Calculated properties

TiGa2, film, in (001) orientation,, thickness of about 12 Å, with substitution of the outermost Ga by Al | DFT (r2SCAN) | theoretical bandgap 0.0 eV
Ca2MgPt7P3 [I-4m2], neutral Ca vacancy, 26-atom cell | MS-B86bl | average DOS within approximately ±0.4 eV of the Fermi level 0.357 states/eV per atom
Sr2CaIr [Pnma, #62], neutral Xe interstitial, 32 atoms/cell | hybrid DFT (HSE06) | average DOS within approximately ±0.4 eV of the Fermi level 0.431 states/eV per atom
NbW3Se5Te3 [P3m1, #156] | BEEF-vdW | average DOS within approximately ±0.4 eV of the Fermi level 0.260 states/eV per atom